DFT results

HfO2(-111) (monoclinic, clean surface), surface Hf atom (bonded to 6 O, and to O of the adsorbate; 1.4 Å below the adsorbate-free surface's top heavy atom) beside intact adsorbed MoO2Cl2, adsorbed at an areal density of 0.76/nm² | HSE06 ΔSCF on r2SCAN+rVV10 geometries (remark: its lab check passed, but had no case like this; less sure for a transition metal in a compound) | Hf 4f7/2 CLS relative to the substrate component -0.04 eV
hydroxylated wurtzite ZnO(0001) with a bridging OH density of 5.6 × 10¹⁴ cm⁻², Hf atom (in Cl3Hf; bonded to 3 Cl, and to 2 O of the surface) of the adsorbed product of the step O-H* + HfCl4 → O-HfCl3* + HCl, adsorbed at an areal density of 0.92/nm² | HSE06 ΔSCF on r2SCAN+rVV10 geometries (remark: not checked against measurements; the slab has an unscreened polarization field; the product may have lower forms; less sure for a transition metal in a compound) | Hf 4f7/2 BE shift from Hf with 4 bonded Cl neighbors in HfCl4 vapor -4.97 eV
β-Si3N4(0001) with 6.0 NH2 and 6.0 NH per nm², Hf atom (in Cl2H2HfN; bonded to N and 2 Cl, and to 4 N of the surface) of the adsorbed product of the step N-HfCl3* + NH3 → N-HfCl2(NH2)* + HCl (earlier: HfCl4 binds at N-H and loses Cl as HCl), coverage 0.67 per nm² | PBEsol ΔSCF on r2SCAN+rVV10 geometries (remark: not checked against measurements; the product may have lower forms; less sure for a transition metal in a compound) | Hf 4f7/2 BE shift from Hf with 4 bonded Cl neighbors in HfCl4 vapor -4.35 eV
α-cristobalite SiO2(101) with 4.9 Q³ silanols/nm², Hf atom (in C8H19HfN2; bonded to 2 N and C, and to 2 O of the surface) of the adsorbed product of the step O-Hf(NEt2)3* → O-Hf(NEt2)(NEtCHMe)* + HNEt2 (earlier: Hf(NEt2)4 binds at O-H and loses NEt2 as HNEt2), adsorbed at an areal density of 0.61/nm² | HSE06 ΔSCF on r2SCAN+rVV10 geometries (remark: not checked against measurements; the product may have lower forms; less sure for a transition metal in a compound) | core-level Hf 4f7/2 binding-energy shift (relative to Hf bonded to 4 N in gaseous Hf(NEt2)4) 0.65 eV
hydroxylated (0001) surface of α-Al2O3 with a bridging OH density of 15.3 nm⁻², Hf atom (in Br3Hf; bonded to 3 Br, and to 3 O of the surface) of the adsorbed product of the step O-H* + HfBr4 → O-HfBr3* + HBr, adsorbed at an areal density of 0.73/nm² | HSE06 ΔSCF on r2SCAN+rVV10 geometries (remark: not checked against measurements; the product may have lower forms; less sure for a transition metal in a compound) | Hf 4f7/2 BE shift from Hf with 4 bonded Br neighbors in HfBr4 vapor -2.85 eV
clean Cu(111), Hf atom (bonded to 4 Br, and to 3 Cu of the surface) of intact adsorbed HfBr4, adsorbed at an areal density of 1.14/nm² | r2SCAN ΔSCF on r2SCAN+rVV10 geometries (remark: not checked against measurements; less sure for a transition metal in a compound) | Hf 4f7/2 binding energy shift relative to Hf bonded to 4 Br in gas-phase HfBr4, with the work function of the adsorbate-free surface added -3.10 eV | hafnium 4f7/2 chemical shift (initial-state part, relative to hafnium bonded to 4 Br in HfBr4 vapour, after adding the work function of the surface without adsorbates) -0.24 eV | screening contribution to the Hf 4f7/2 binding energy shift with respect to Hf bound to 4 Br in gaseous HfBr4, with the work function of the adsorbate-free surface added -2.86 eV
GaN(10-10) with one NH2 adsorbed at each top-layer Ga site and one H at each top-layer N site, Hf atom (in Cl3Hf; bonded to 3 Cl, and to 2 N of the surface) of the adsorbed product of the step N-H* + HfCl4 → N-HfCl3* + HCl, adsorbed at an areal density of 1.01/nm² | r2SCAN ΔSCF on r2SCAN+rVV10 geometries (remark: not checked against measurements; the product may have lower forms; less sure for a transition metal in a compound) | Hf 4f7/2 BE shift from Hf with 4 bonded Cl neighbors in HfCl4 vapor -3.74 eV | Hf 4f7/2 binding-energy shift excluding final-state relaxation, relative to Hf coordinated to 4 Cl in gaseous HfCl4 -2.44 eV | core-hole screening part of the Hf 4f7/2 CLS relative to Hf coordinated to 4 Cl in an isolated HfCl4 molecule -1.30 eV
clean Ru(0001), Hf atom (in C13H17HfO; bonded to O and 10 C, and to 2 Ru of the surface) of reacted Hf(MeCp)2Me(OMe) (split into C13H17HfO (on Ru) and CH3 (on Ru)), adsorbed at an areal density of 0.63/nm² | r2SCAN ΔSCF on r2SCAN+rVV10 geometries (remark: not checked against measurements; other products may be lower; less sure for a transition metal in a compound) | core-level Hf 4f7/2 binding-energy shift (relative to Hf bonded to O and 11 C in gaseous Hf(MeCp)2Me(OMe), after adding the adsorbate-free surface's work function) -0.01 eV | initial-state part of the Hf 4f7/2 shift (relative to Hf bonded to O and 11 C in gaseous Hf(MeCp)2Me(OMe), after adding the adsorbate-free surface's work function) 2.37 eV | final-state (screening) part of the Hf 4f7/2 shift (relative to Hf bonded to O and 11 C in gaseous Hf(MeCp)2Me(OMe), after adding the adsorbate-free surface's work function) -2.38 eV